First-principles data

pristine Ru(0001), dimethylbis(methylcyclopentadienyl)hafnium adsorbed on a full inhibitor layer of (dimethylamino)trimethylsilane (bound by SiMe3(NMe2) → SiC5H14N* + ½ H2; 1.9 per nm²), 1.57 nm² cell | r²SCAN+rVV10 | shortest distance from the molecule's H to an inhibitor's H: 2.08 Å | height of the precursor's Hf above the undisturbed layer's top heavy atom: 2.8 Å | net Bader charge of the adsorbed molecule: 0.00 e
pristine Cu(111), pentakis(dimethylamido)tantalum adsorbed on a full inhibitor layer of aniline (bound by aniline → C6H6N* + ½ H2; 5.4 per nm²), 1.48 nm² cell | r²SCAN+rVV10 | shortest distance from the molecule's H to an inhibitor's H: 2.21 Å | height of the precursor's Ta above the undisturbed layer's top heavy atom: 4.4 Å | net Bader charge of the adsorbed molecule: 0.00 e
bare Co(0001), bis(cyclopentadienyl)cobalt adsorbed on a full inhibitor layer of butanethiol (bound by BuSH → C4H9S* + ½ H2; 6.1 per nm²), 1.47 nm² cell | r²SCAN+rVV10 | shortest distance from the molecule's H to an inhibitor's H: 2.14 Å | height of the precursor's Co above the undisturbed layer's top heavy atom: 3.8 Å | net Bader charge of the adsorbed molecule: 0.05 e
bare TiN(100), tricarbonyl(cycloheptatriene)molybdenum adsorbed on a full inhibitor layer of ethanol (bound by EtOH → C2H5O* + ½ H2; 6.7 per nm²), 1.78 nm² cell | r²SCAN+rVV10 (remark: its electronic state is in doubt) | shortest distance from the molecule's H to an inhibitor's H: 2.22 Å | height of the precursor's Mo above the undisturbed layer's top heavy atom: 3.8 Å | net Bader charge of the adsorbed molecule: -0.02 e
pristine W(110), tris(tert-butoxy)(hydroxy)silane adsorbed on a full inhibitor layer of aniline (bound by aniline → C6H6N* + ½ H2; 2.7 per nm²), 1.48 nm² cell | r²SCAN+rVV10 | shortest distance from the molecule's H to an inhibitor's H: 1.98 Å | height of the precursor's Si above the undisturbed layer's top heavy atom: 0.4 Å | net Bader charge of the adsorbed molecule: -0.05 e
wurtzite CoO(0001) with 5.7 bridging OH per nm² (a model of cobalt's native oxide), tricarbonyl(trimethylenemethane)ruthenium adsorbed on a full inhibitor layer of butylphosphonic acid (bound by BuPO3H2 → PC4H10O3* + H*; 2.8 per nm²), 1.40 nm² cell | r²SCAN+rVV10 | shortest distance from the molecule's H to an inhibitor's H: 2.17 Å | height of the precursor's Ru above the undisturbed layer's top heavy atom: -0.6 Å | net Bader charge of the adsorbed molecule: 0.00 e
0.50 ML O/Mo(110) in the (2×1) phase (3-fold hollow sites), bis(ethylcyclopentadienyl)ruthenium adsorbed on a full inhibitor layer of butanethiol (bound by BuSH → C4H9S* + ½ H2; 5.0 per nm²), 1.82 nm² cell | r²SCAN+rVV10 | shortest distance from the molecule's H to an inhibitor's H: 2.17 Å | height of the precursor's Ru above the undisturbed layer's top heavy atom: 1.8 Å | net Bader charge of the adsorbed molecule: 0.01 e
disordered RuO2 layer on Ru(0001), with 3.8 OH per nm² (a model of ruthenium's native oxide), bis(ethylcyclopentadienyl)ruthenium adsorbed on a full inhibitor layer of butanethiol (bound by BuSH + OH* → C4H9S* + H2O; 3.8 per nm²), less one molecule per cell,, 1.57 nm² cell | r²SCAN+rVV10 (remark: one patch of a glass that a learned potential made; the reference layer relaxed to a lower form) | shortest distance from the molecule's H to an inhibitor's H: 2.05 Å | height of the precursor's Ru above the undisturbed layer's top heavy atom: 0.2 Å | net Bader charge of the adsorbed molecule: 0.02 e
bare WC(0001), ending in W, tetrakis(dimethylamido)hafnium adsorbed on a full inhibitor layer of aniline (bound by aniline → C6H6N* + ½ H2; 3.4 per nm²), 0.88 nm² cell | r²SCAN+rVV10 (remark: crowded by its periodic images; the layer has a lower form) | shortest distance from the molecule's H to an inhibitor's H: 2.20 Å | height of the precursor's Hf above the undisturbed layer's top heavy atom: 2.6 Å | net Bader charge of the adsorbed molecule: -0.01 e
bare TiC(100), tetrakis(dimethylamido)hafnium adsorbed on a full inhibitor layer of butanethiol (bound by BuSH → C4H9S* + H*; 2.5 per nm²), 1.21 nm² cell | r²SCAN+rVV10 | shortest distance from the molecule's H to an inhibitor's H: 2.04 Å | height of the precursor's Hf above the undisturbed layer's top heavy atom: 1.7 Å | net Bader charge of the adsorbed molecule: 0.00 e
bare CoSi<sub>2</sub>(111) with the surface stacking sequence Si/Co/Si, tricarbonyl(trimethylenemethane)ruthenium adsorbed on a full inhibitor layer of (dimethylamino)trimethylsilane (bound by SiMe3(NMe2) → SiC5H14N* + H*; 2.7 per nm²), 1.10 nm² cell | r²SCAN+rVV10 | shortest distance from the molecule's H to an inhibitor's H: 2.24 Å | height of the precursor's Ru above the undisturbed layer's top heavy atom: 2.3 Å | net Bader charge of the adsorbed molecule: -0.01 e
a-Si<sub>3</sub>N<sub>4</sub> slab terminated by NH<sub>2</sub> (4.3 nm⁻²) and NH (4.3 nm⁻²), bis(ethylcyclopentadienyl)ruthenium adsorbed on a full inhibitor layer of pinacolborane (bound by HBpin + H* → BC6H12O2* + H2; 1.7 per nm²), 1.16 nm² cell | r²SCAN+rVV10 (remark: one patch of a glass that a learned potential made; the slab has a lower form) | shortest distance from the molecule's H to an inhibitor's H: 2.18 Å | height of the precursor's Ru above the undisturbed layer's top heavy atom: 0.2 Å | net Bader charge of the adsorbed molecule: 0.00 e
bare NiAl(110), bis(ethylcyclopentadienyl)ruthenium adsorbed on a full inhibitor layer of aniline (bound by aniline → C6H6N* + ½ H2; 4.3 per nm²), less one molecule per cell,, 0.92 nm² cell | r²SCAN+rVV10 (remark: crowded by its periodic images) | shortest distance from the molecule's H to an inhibitor's H: 2.16 Å | height of the precursor's Ru above the undisturbed layer's top heavy atom: 1.9 Å | net Bader charge of the adsorbed molecule: 0.00 e
OH-terminated amorphous HfO<sub>2</sub> (6.7 OH nm⁻²), tetrakis(ethylmethylamido)hafnium adsorbed on a full inhibitor layer of ethanol (bound by EtOH + OH* → C2H5O* + H2O; 5.9 per nm²), 1.19 nm² cell | r²SCAN+rVV10 (remark: crowded by its periodic images; one patch of a glass that a learned potential made) | shortest distance from the molecule's H to an inhibitor's H: 2.14 Å | height of the precursor's Hf above the undisturbed layer's top heavy atom: 1.6 Å | net Bader charge of the adsorbed molecule: 0.01 e